First-principles data

Within transition-state theory on RPBE, a single Co atom adsorbed at the B step edge (triangular microfacet) of Ni(111) (remark: the same calculation in r2SCAN+rVV10 missed its lab check on barriers; the adatom is metastable, as it's lower once it enters or rearranges the surface) is found to have a rate per path of hopping along the step's foot (25 °C) of 6.5e+06 s⁻¹, a rate per path of hopping along the step's foot (100 °C) of 8.3e+07 s⁻¹, a rate per path of hopping along the step's foot (250 °C) of 1.5e+09 s⁻¹ and a rate per path of hopping along the step's foot (400 °C) of 7.6e+09 s⁻¹.
Within transition-state theory on r2SCAN+rVV10, a single Sb adatom at a close-packed step of Ir(100) (remark: this method missed its lab check on barriers) is found to have a rate per path of hopping along the step's foot (25 °C) of 15 s⁻¹, a rate per path of hopping along the step's foot (100 °C) of 2800 s⁻¹, a rate per path of hopping along the step's foot (250 °C) of 1.1e+06 s⁻¹ and a rate per path of hopping along the step's foot (400 °C) of 3e+07 s⁻¹.
a single Zn adatom at a close-packed step of Al(100) was studied in transition-state theory on RPBE with r2SCAN+rVV10's prefactor (remark: the same calculation in r2SCAN+rVV10 missed its lab check on barriers), where its rate per path of hopping along the step's foot (25 °C) equals 8.5e+07 s⁻¹, its rate per path of hopping along the step's foot (100 °C) equals 7.6e+08 s⁻¹, its rate per path of hopping along the step's foot (250 °C) equals 9.2e+09 s⁻¹ and its rate per path of hopping along the step's foot (400 °C) equals 3.7e+10 s⁻¹.
Within transition-state theory on PBEsol, an isolated Ta adatom at a close-packed step edge of Nb(110) (remark: the same calculation in r2SCAN+rVV10 missed its lab check on barriers) is found to have a rate per path of hopping along the step's foot (25 °C) of 23000 s⁻¹, a rate per path of hopping along the step's foot (100 °C) of 870000 s⁻¹, a rate per path of hopping along the step's foot (250 °C) of 5.6e+07 s⁻¹ and a rate per path of hopping along the step's foot (400 °C) of 5.6e+08 s⁻¹.
an isolated Zn adatom at a close-packed step edge of Au(100) was studied in transition-state theory on PBEsol with r2SCAN+rVV10's prefactor (remark: the same calculation in r2SCAN+rVV10 missed its lab check on barriers), where its rate per path of hopping along the step's foot (25 °C) equals 2600 s⁻¹, its rate per path of hopping along the step's foot (100 °C) equals 190000 s⁻¹, its rate per path of hopping along the step's foot (250 °C) equals 2.5e+07 s⁻¹ and its rate per path of hopping along the step's foot (400 °C) equals 3.7e+08 s⁻¹.
Within transition-state theory on PBEsol, a single Co adatom at a close-packed step of Rh(100) (remark: the same calculation in r2SCAN+rVV10 missed its lab check on barriers) is found to have a rate per path of hopping along the step's foot (25 °C) of 0.52 s⁻¹, a rate per path of hopping along the step's foot (100 °C) of 230 s⁻¹, a rate per path of hopping along the step's foot (250 °C) of 230000 s⁻¹ and a rate per path of hopping along the step's foot (400 °C) of 1.1e+07 s⁻¹.
a single Zn adatom at an A step (with a square microfacet) of Ag(111) was studied in transition-state theory on RPBE with r2SCAN+rVV10's prefactor (remark: the same calculation in r2SCAN+rVV10 missed its lab check on barriers), where its rate per path of hopping along the step's foot (25 °C) equals 5.7e+08 s⁻¹, its rate per path of hopping along the step's foot (100 °C) equals 3.3e+09 s⁻¹, its rate per path of hopping along the step's foot (250 °C) equals 2.5e+10 s⁻¹ and its rate per path of hopping along the step's foot (400 °C) equals 7.7e+10 s⁻¹.
a single Ni adatom at a B step (with a triangular microfacet) of Pt(111) was studied in transition-state theory on RPBE with PBEsol's prefactor (remark: the same calculation in r2SCAN+rVV10 missed its lab check on barriers), where its rate per path of hopping along the step's foot (25 °C) equals 3e+07 s⁻¹, its rate per path of hopping along the step's foot (100 °C) equals 2.8e+08 s⁻¹, its rate per path of hopping along the step's foot (250 °C) equals 3.6e+09 s⁻¹ and its rate per path of hopping along the step's foot (400 °C) equals 1.5e+10 s⁻¹.
Within transition-state theory on PBEsol with r2SCAN+rVV10's prefactor, a single Al adatom at an A step (with a square microfacet) of Zn(0001) (remark: the same calculation in r2SCAN+rVV10 missed its lab check on barriers; the adatom is metastable, as it's lower once it enters or rearranges the surface) is found to have a rate per path of hopping along the step's foot (25 °C) of 4.6e+09 s⁻¹, a rate per path of hopping along the step's foot (100 °C) of 1.8e+10 s⁻¹, a rate per path of hopping along the step's foot (250 °C) of 8.9e+10 s⁻¹ and a rate per path of hopping along the step's foot (400 °C) of 2.1e+11 s⁻¹.
a single Ag atom adsorbed at the B step edge (triangular microfacet) of Pd(111) was studied in transition-state theory on r2SCAN+rVV10 with PBEsol's prefactor (remark: this method missed its lab check on barriers; the slab's magnetism may be an artefact), where its rate per path of hopping along the step's foot (25 °C) equals 830000 s⁻¹, its rate per path of hopping along the step's foot (100 °C) equals 1.6e+07 s⁻¹, its rate per path of hopping along the step's foot (250 °C) equals 4.4e+08 s⁻¹ and its rate per path of hopping along the step's foot (400 °C) equals 2.8e+09 s⁻¹.
Within transition-state theory on r2SCAN+rVV10, a single Ru atom adsorbed at the B step edge (triangular microfacet) of Os(0001) (remark: this method missed its lab check on barriers; functionals disagree on its spin) is found to have a rate per path of hopping along the step's foot (25 °C) of 2.2 s⁻¹, a rate per path of hopping along the step's foot (100 °C) of 520 s⁻¹, a rate per path of hopping along the step's foot (250 °C) of 270000 s⁻¹ and a rate per path of hopping along the step's foot (400 °C) of 8.6e+06 s⁻¹.
Within transition-state theory on PBEsol with r2SCAN+rVV10's prefactor, a single Bi adatom at an A step (with a square microfacet) of Cu(111) (remark: the same calculation in r2SCAN+rVV10 missed its lab check on barriers) is found to have a rate per path of hopping along the step's foot (25 °C) of 7.2e+07 s⁻¹, a rate per path of hopping along the step's foot (100 °C) of 5.4e+08 s⁻¹, a rate per path of hopping along the step's foot (250 °C) of 5.3e+09 s⁻¹ and a rate per path of hopping along the step's foot (400 °C) of 1.9e+10 s⁻¹.
Within transition-state theory on r2SCAN+rVV10, a single Sb adatom at an A step (with a square microfacet) of Re(0001) (remark: this method missed its lab check on barriers) is found to have a rate per path of hopping along the step's foot (25 °C) of 0.0020 s⁻¹, a rate per path of hopping along the step's foot (100 °C) of 2.3 s⁻¹, a rate per path of hopping along the step's foot (250 °C) of 7000 s⁻¹ and a rate per path of hopping along the step's foot (400 °C) of 610000 s⁻¹.
Within transition-state theory on RPBE, a single Au adatom at a close-packed step of fcc Co(100) (remark: the same calculation in r2SCAN+rVV10 missed its lab check on barriers; only a scale, as the barrier is under 3 kT) is found to have a rate per path of hopping along the step's foot (400 °C) of 1e+11 s⁻¹.